Calculated properties

Na2LiGdI6 (C2); HSE; computed E_gap: 3.97 eV
Sc2Se3 (Fddd); HSE; computed E_gap: 1.46 eV; vs experiment: band gap 2.13 eV
C9H6S2 (P-1); HSE; computed E_gap: 2.48 eV
K2SnAs2O8 (P-3, No. 147); HSE; computed E_gap: 5.03 eV
HfZr4Ru5 (P4/mmm); r²SCAN; computed E_gap: 0.00 eV
Cd3Se2S (Cc, No. 9); HSE; computed E_gap: 1.69 eV
MnNaCs2F6 (I4/mmm, No. 139); r2SCAN+U; computed E_gap: 1.74 eV
Sm5As2O10Cl (C2/m); r²SCAN (remark: 4f levels left out); computed E_gap: 3.69 eV
Rh2Te3 (R-3c, No. 167); HSE; computed E_gap: 0.00 eV
RhP3O9 (P-1); r²SCAN; computed E_gap: 2.44 eV
Np2HgBr8 (C2/m, No. 12); HSE; computed E_gap: 0.86 eV
Ba2CsBr5 (P21/c, No. 14); HSE; computed E_gap: 5.63 eV
FePtAu2 (P4mm); HSE; computed E_gap: 0.00 eV
eulytine-type Bi4Ge3O12; GW (G0W0@r2SCAN); computed E_gap: 5.63 eV; vs experiment: band gap 4.1 eV (eulytite, 298 K, approximate)
MgLiCsPo2 (I-4m2, No. 119); r2SCAN+rVV10; computed E_gap: 2.13 eV
MgCa7 (I4/mmm, No. 139); r²SCAN; computed E_gap: 0.00 eV